Calculated properties

Q: What does WC give for a (101) film of PdPt (about 11 Å thick ({111} on the underlying cubic axes), with Ni for the outermost Pd)?
A: The D(E) averaged from about 0.2 eV below to about 0.2 eV above E_F is 1.961 states/eV per atom, the spin polarization P close to the Fermi level is -36.09 % and the maximum site-projected spin moment is 0.919 Bohr magnetons.

Q: What does DFT-LDA give for the (110) facet of Al2NiRu (space group P4/mmm) (6.3 Å thin film)?
A: The D(E) averaged from about 0.2 eV below to about 0.2 eV above E_F is 0.485 states/eV per atom.

Task: estimate the WC result for the (100) surface of Zr5CN4 (space group C2/m) (9.3 Å film).
Answer: D(E) averaged from about 0.2 eV below to about 0.2 eV above E_F 0.331 states/eV per atom

Task: estimate the DFT (PBEsol) result for the (100) facet of Al2CoCu (space group Pmn21) (8.3 Å thin film).
Answer: D(E) averaged from about 0.2 eV below to about 0.2 eV above E_F 0.376 states/eV per atom

Q: What does DFT (r2SCAN) give for half-Heusler AuPbY?
A: The D(E) averaged from about 0.2 eV below to about 0.2 eV above E_F is 0.053 states/eV per atom.

Q: What does DFT (PBE) give for the (100) facet of MnTa (space group Cmmm) (11.1 Å thin film)?
A: The D(E) averaged from about 0.2 eV below to about 0.2 eV above E_F is 0.804 states/eV per atom, the spin polarization P close to the Fermi level is -3.80 % and the maximum site-projected spin moment is 3.473 Bohr magnetons.

Task: estimate the RPBE result for the (100) facet of B2FeNi (space group Pmn21) (9.2 Å thin film) (remark: doubtful).
Answer: D(E) averaged from about 0.2 eV below to about 0.2 eV above E_F 0.488 states/eV per atom

Q: What does DFT (PBEsol) give for Au2BiIn (space group P-6m2)?
A: The D(E) averaged from about 0.2 eV below to about 0.2 eV above E_F is 0.344 states/eV per atom and the mean Fermi velocity ⟨v_F⟩ is 10.39 10⁵ m/s.

Task: estimate the DFT (PBEsol) result for the (110) facet of tetrataenite (FeNi) (5.3 Å thin film).
Answer: D(E) averaged from about 0.2 eV below to about 0.2 eV above E_F 1.015 states/eV per atom and maximum site-projected spin moment 2.974 Bohr magnetons

Q: What does DFT (PBEsol) give for the (11-20) facet of CoCu (space group P-6m2) (5.0 Å thin film)?
A: The D(E) averaged from about 0.2 eV below to about 0.2 eV above E_F is 1.127 states/eV per atom, the spin polarization P close to the Fermi level is -69.87 % and the maximum site-projected spin moment is 1.862 Bohr magnetons.

Q: What does DFT (PBEsol) give for the (110) surface of Heusler MnCo2Si (space group Fm-3m) (3.9 Å film)?
A: The D(E) averaged from about 0.2 eV below to about 0.2 eV above E_F is 0.927 states/eV per atom, the spin polarization P close to the Fermi level is 9.59 % and the maximum site-projected spin moment is 3.187 Bohr magnetons.

Q: What does DFT (PBEsol) give for InBi (space group P4/nmm)?
A: The D(E) averaged from about 0.2 eV below to about 0.2 eV above E_F is 0.274 states/eV per atom and the mean Fermi velocity ⟨v_F⟩ is 6.577 10⁵ m/s.

Q: What does DFT (PBE) give for BaNiS2 (space group P4/nmm)?
A: The D(E) averaged from about 0.2 eV below to about 0.2 eV above E_F is 0.444 states/eV per atom.

Task: estimate the DFT-LDA result for the (11-20) surface of WC-type NbN (space group P-6m2) (7.3 Å film).
Answer: D(E) averaged from about 0.2 eV below to about 0.2 eV above E_F 0.570 states/eV per atom

Task: estimate the DFT (PBE) result for the (111) surface of VPt3 (space group Pm-3m) (4.5 Å film).
Answer: D(E) averaged from about 0.2 eV below to about 0.2 eV above E_F 0.994 states/eV per atom, spin polarization P close to the Fermi level 31.44 % and maximum site-projected spin moment 0.526 Bohr magnetons

Task: estimate the DFT (PBEsol) result for the (101) facet of khatyrkite (Al2Cu) (3.7 Å thin film).
Answer: D(E) averaged from about 0.2 eV below to about 0.2 eV above E_F 0.549 states/eV per atom

Task: estimate the DFT-LDA result for the (110) facet of Ag2CoCu (space group P4mm) (7.7 Å thin film).
Answer: D(E) averaged from about 0.2 eV below to about 0.2 eV above E_F 0.857 states/eV per atom, spin polarization P close to the Fermi level -69.84 % and maximum site-projected spin moment 1.643 Bohr magnetons

Q: What does DFT-LDA give for the (11-20) facet of L11 CoPt (5.3 Å thin film)?
A: The D(E) averaged from about 0.2 eV below to about 0.2 eV above E_F is 1.356 states/eV per atom, the spin polarization P close to the Fermi level is -71.22 % and the maximum site-projected spin moment is 1.990 Bohr magnetons.

Q: What does DFT-LDA give for hcp copper (space group P63/mmc)?
A: The D(E) averaged from about 0.2 eV below to about 0.2 eV above E_F is 0.305 states/eV per atom and the mean Fermi velocity ⟨v_F⟩ is 10.52 10⁵ m/s.

Q: What does DFT (PBE) give for a (110)-oriented slab of iron (t ≈ 14 Å, outermost Fe atoms replaced with Ru)?
A: The D(E) averaged from about 0.2 eV below to about 0.2 eV above E_F is 1.081 states/eV per atom, the spin polarization P close to the Fermi level is 20.69 % and the maximum site-projected spin moment is 2.343 Bohr magnetons.

Q: What does LDA (VWN) give for 1T-TiSe2 (space group P-3m1)?
A: The D(E) averaged from about 0.2 eV below to about 0.2 eV above E_F is 0.330 states/eV per atom and the mean Fermi velocity ⟨v_F⟩ is 4.257 10⁵ m/s.

Q: What does DFT (PBE) give for the (10-10) facet of AuCdSn2 (space group P-3m1) (7.8 Å thin film)?
A: The D(E) averaged from about 0.2 eV below to about 0.2 eV above E_F is 0.374 states/eV per atom.

Task: estimate the DFT (r2SCAN) result for Al2CoNi (space group Pmma).
Answer: D(E) averaged from about 0.2 eV below to about 0.2 eV above E_F 0.530 states/eV per atom

Q: What does DFT (PBE) give for the (001) facet of NbSi6Ta2 (space group C222) (19.7 Å thin film)?
A: The D(E) averaged from about 0.2 eV below to about 0.2 eV above E_F is 0.561 states/eV per atom.

Task: estimate the DFT (r2SCAN) result for the (111) facet of palladium diselenide (space group Pa-3) (7.2 Å thin film).
Answer: D(E) averaged from about 0.2 eV below to about 0.2 eV above E_F 0.653 states/eV per atom

Q: What does DFT (PBEsol) give for a (001)-oriented slab of HfSi6Ta2 (thickness ≈ 13 Å, indexed as {0001} in the underlying hexagonal cell, Sn substituted for the outermost Si) (remark: doubtful)?
A: The D(E) averaged from about 0.2 eV below to about 0.2 eV above E_F is 0.448 states/eV per atom.

Task: estimate the DFT-LDA result for the (11-20) facet of N2TaW (space group P-6m2) (8.7 Å thin film).
Answer: D(E) averaged from about 0.2 eV below to about 0.2 eV above E_F 0.362 states/eV per atom

Q: What does DFT (PBEsol) give for C2TiW (space group P-6m2)?
A: The D(E) averaged from about 0.2 eV below to about 0.2 eV above E_F is 0.364 states/eV per atom and the mean Fermi velocity ⟨v_F⟩ is 6.143 10⁵ m/s.

Q: What does DFT (PBE) give for the (10-10) facet of platinum ditelluride (space group P-3m1) (10.5 Å thin film)?
A: The D(E) averaged from about 0.2 eV below to about 0.2 eV above E_F is 0.340 states/eV per atom.

Q: What does DFT (PBE) give for the (001) facet of AlCu5 (space group P2/m) (12.6 Å thin film)?
A: The D(E) averaged from about 0.2 eV below to about 0.2 eV above E_F is 0.313 states/eV per atom.

Task: estimate the DFT-LDA result for the (010) facet of Cu5Mg3 (space group Amm2) (6.0 Å thin film) (remark: doubtful: the k-mesh, or the interpolation on it, may be too coarse).
Answer: D(E) averaged from about 0.2 eV below to about 0.2 eV above E_F 0.414 states/eV per atom

Q: What does DFT (PBEsol) give for the (010) surface of Nb2WMo (space group Cmm2) (4.6 Å film)?
A: The D(E) averaged from about 0.2 eV below to about 0.2 eV above E_F is 1.239 states/eV per atom.